First-principles data

According to HSE06, Ba2AuO2F in R-3m has an elastic stiffness constant C33 of 48.88 GPa, an elastic stiffness constant C44 of 11.94 GPa, a Poisson's ratio (Voigt–Reuss–Hill average) of 0.382, a vL (polycrystal) of 3.129 km s⁻¹, a transverse acoustic velocity vT in polycrystalline form of 1.367 km s⁻¹ and a Debye temperature (elastic) of 162.2 K.
At the r2SCAN level, BaGaSb in P3m1 shows an elastic stiffness constant C33 of 53.98 GPa, an elastic stiffness constant C44 of 31.46 GPa, a Poisson's ratio (Voigt–Reuss–Hill average) of 0.261, a vL (polycrystal) of 3.446 km s⁻¹, a transverse acoustic velocity vT in polycrystalline form of 1.961 km s⁻¹ and a Debye temperature (elastic) of 203.5 K.